Q: What does r2SCAN+U give for AmCeCl₆ [P6̄, hexagonal]?
A: The abs(m_spin) on Ce (SOC) is 0.97 Bohr magnetons, the abs(m_spin) on Am (SOC) is 5.66 Bohr magnetons and the net spin magnetic moment including spin–orbit interaction is 6.82 μB per formula unit.

Q: What does DFT (r2SCAN) give for Pu₃O₈ [Cmcm, orthorhombic]?
A: The abs(m_spin) on O (SOC) is 0.13 Bohr magnetons and the net spin magnetic moment including spin–orbit interaction is 7.62 μB per formula unit.